DFT results

[r2SCAN meta-GGA] triclinic MgMo₃S₄ (P-1, #2): mean longitudinal polar phonon = 24 meV
[r²SCAN+SOC] rhombohedral HfNi₃ (R-3m, #166), electrons (remark: The undoped crystal's own electrons and holes change the coefficient by 10 μV/K or more up to 10²¹ per cm³ at 300 K, up to 10²¹ at 600 K and up to 10²¹ at 900 K, and the second set's often at heavier doping and lower temperature too. Those values hang on the overlap, and on giving electrons and holes the same relaxation time. HSE06 gives these bands no gap): Seebeck coefficient at 300 K (doping 1e+18 per cm³) = -18 μV/K, Seebeck coefficient at 300 K (doping 1e+19 per cm³) = -18 μV/K, Seebeck coefficient at 300 K (doping 1e+20 per cm³) = -18 μV/K, Seebeck coefficient at 300 K (doping 1e+21 per cm³) = -16 μV/K
[r2SCAN meta-GGA] rhombohedral CaAl₂As₂O₇ (R32, #155), at a temperature of 600 K: frequency below which heat is carried in 100 nm grains (50%) = 76 cm-1, frequency below which heat is carried in 100 nm grains (90%) = 210 cm-1
[HSE06 hybrid DFT] orthorhombic osmium(IV) chloride (Cmmm, #65): electronic permittivity = 4.37, refractive index = 2.09, birefringence = 0.458, reflectance below the gap = 0.124, electronic polarisability = 14.7 Å³ per formula unit
[r²SCAN+SOC] LiTaO3 (Pnma), electrons: Seebeck coefficient at 600 K (doping 1e+18 per cm³) = -600 μV/K, Seebeck coefficient at 600 K (doping 1e+19 per cm³) = -403 μV/K, Seebeck coefficient at 600 K (doping 1e+20 per cm³) = -213 μV/K, Seebeck coefficient at 600 K (doping 1e+21 per cm³) = -70 μV/K
[r²SCAN+SOC] monoclinic SrTeO₃·H₂O (P2₁/c, #14), electrons: highest power factor over relaxation time (300 K) = 6.0 ×10¹⁰ W/(m K² s), highest power factor over relaxation time (600 K) = 12 ×10¹⁰ W/(m K² s), highest power factor over relaxation time (900 K) = 14 ×10¹⁰ W/(m K² s)
[r2SCAN meta-GGA] cubic yttrium oxide fluoride (F-43m, #216): mean phonon frequency (Y) = 190 cm-1, mean phonon frequency (O) = 392 cm-1, mean phonon frequency (F) = 332 cm-1
[r²SCAN+SOC] hexagonal HoCuGe (P6₃/mmc, #194), electrons (remark: The undoped crystal's own electrons and holes change the coefficient by 10 μV/K or more up to 10²¹ per cm³ at 300 K, up to 10²¹ at 600 K and up to 10²¹ at 900 K, and the second set's often at heavier doping and lower temperature too. Those values hang on the overlap, and on giving electrons and holes the same relaxation time. r2SCAN can close a real gap. In the DFT code and without spin-orbit coupling, HSE06 gives these bands no gap): Seebeck coefficient at 600 K (doping 1e+18 per cm³) = -25 μV/K, Seebeck coefficient at 600 K (doping 1e+19 per cm³) = -25 μV/K, Seebeck coefficient at 600 K (doping 1e+20 per cm³) = -26 μV/K, Seebeck coefficient at 600 K (doping 1e+21 per cm³) = -30 μV/K
[r2SCAN meta-GGA] orthorhombic Sc₂SeS₂ (Immm, #71): highest polar longitudinal frequency = 414 cm-1
[r2SCAN meta-GGA] tetragonal YOs₂Si₂ (I4/mmm, #139): nearest neighbours (Os–Si) = 2.38 Å, nearest neighbours (Y–Os) = 3.18 Å
[r2SCAN meta-GGA] tetragonal Mg₂ZnMoN₄ (I-42m, #121): largest longitudinal e = 0.44 C/m², largest longitudinal d = 2.6 pC/N, largest shear d = 4.8 pC/N, size of hydrostatic d = 0.0 pC/N, largest longitudinal g = 25.2 mV m/N, largest thickness coupling k2 = 0.8 %
[r²SCAN+U and HSE06] FeGa2(PO4)3 (C2): largest shear thickness coupling k2 = 3.9 %, largest clamped film e31f = 0.28 C/m², largest harvesting figure = 1.5 GPa